[RPBE+D4] self-diffusion in bulk Cu (remark: the same calculation in r2SCAN missed its lab check): activation energy including any defect formation = 2.53 eV
[RPBE] selenium grain-boundary diffusion along the CSL Σ5 (210)[001] symmetric tilt boundary in face-centred cubic silver (remark: the same calculation in r2SCAN missed its lab check; may depend on the cell's width): activation energy including any defect formation (along [001]) = 0.45 eV, activation energy including any defect formation (along [1-20]) = 0.55 eV, activation energy in the easiest direction minus the bulk's = -0.52 eV, activation energy in the easiest direction minus the bulk's, plus the segregation energy = -0.91 eV
[DFT-PBEsol] diffusion of gallium atoms along the Σ9 coincidence-site-lattice symmetric tilt boundary (221)[1-10] in fcc aluminum (remark: the same calculation in r2SCAN missed its lab check): activation energy including any defect formation (along [1-10]) = 0.77 eV, activation energy including any defect formation (along [11-4]) = 0.77 eV, activation energy in the easiest direction minus the bulk's = -0.55 eV, activation energy in the easiest direction minus the bulk's, plus the segregation energy = -0.71 eV
[RPBE] Cl diffusion along the Cu(111)/N-terminated TiN(111) coincidence interface, surface cell ratio 4:3, misorientation 30°, ε1 = -2.4% and ε2 = -2.4% in TiN (remark: the same calculation in r2SCAN missed its lab check; an idealized interface): activation energy including any defect formation (along [-101]) = 0.69 eV, activation energy including any defect formation (along [1-21]) = 0.69 eV, activation energy in the easiest direction minus the bulk's = -0.56 eV, activation energy in the easiest direction minus the bulk's, plus the segregation energy = -1.38 eV
[DFT-r2SCAN] gallium grain-boundary diffusion along the CSL Σ5 (310)[001] symmetric tilt boundary in face-centred cubic gold (remark: this method missed its lab check): activation energy including any defect formation (along [001]) = 0.54 eV, activation energy including any defect formation (along [1-30]) = 0.68 eV, activation energy in the easiest direction minus the bulk's = -0.09 eV, activation energy in the easiest direction minus the bulk's, plus the segregation energy = -0.65 eV
[DFT-PBEsol] grain boundary diffusion of B in bcc W along the Σ3(111)[1-10] symmetric tilt boundary (remark: the same calculation in r2SCAN missed its lab check): activation energy including any defect formation (along [1-10]) = 2.57 eV, activation energy including any defect formation (along [11-2]) = 2.57 eV, activation energy in the easiest direction minus the bulk's = 0.96 eV, activation energy in the easiest direction minus the bulk's, plus the segregation energy = -2.54 eV
[DFT-r2SCAN] N lattice diffusion in bcc Mo (remark: this method missed its lab check): activation energy including any defect formation = 0.79 eV
[DFT-r2SCAN] Rh self-diffusion along the Σ7 (321)[-111] symmetric tilt grain boundary in fcc Rh (remark: this method missed its lab check): activation energy including any defect formation (along [-111]) = 1.60 eV, activation energy including any defect formation (along [1-45]) = 1.94 eV, activation energy in the easiest direction minus the bulk's = -2.10 eV
[DFT-r2SCAN] Cu transport along the (11-24)/[1-100] symmetric tilt grain boundary in hexagonal close-packed Ru (remark: this method missed its lab check): activation energy including any defect formation (along [1-100]) = 2.71 eV, activation energy including any defect formation (along [22-4-3]) = 2.42 eV, activation energy in the easiest direction minus the bulk's = -2.33 eV, activation energy in the easiest direction minus the bulk's, plus the segregation energy = -2.92 eV
[DFT-PBEsol] Ir self-diffusion along the Σ7 (321)[-111] symmetric tilt grain boundary in fcc Ir (remark: the same calculation in r2SCAN missed its lab check): activation energy including any defect formation (along [-111]) = 2.22 eV, activation energy including any defect formation (along [1-45]) = 2.90 eV, activation energy in the easiest direction minus the bulk's = -2.48 eV